First-principles data

Within r²SCAN, Th2Ir3Al9 (Cmcm, No. 63) is found to have an average volume per atom of 17 Å³ per atom.

NaZnSbF (P4/nmm, No. 129) was studied in the learned potential PET-MAD, at its own relaxed structure and not DFT's, where its volume after relaxation with a machine learning potential equals 22.03 Å³ per atom, its E_f (MLIP energies, MLIP-relaxed geometries) equals -1.263 eV per atom and its machine-learned force field energy above the hull of competing phases at MLFF-optimised geometries equals 260 meV per atom.